compound; case; method; remark; ⁷¹Ga quadrupolar coupling constant C_Q [MHz]; quadrupole asymmetry parameter η
low-density a-InGaZnO4 (ρ = 5.53 g/cm³); Ga atom (bonded to 4 O at 1.85 to 1.89 Å), undefected host, quenched structure no. 2; r²SCAN; "such values missed their lab check; a learned potential made the glass"; -10.7; 0.27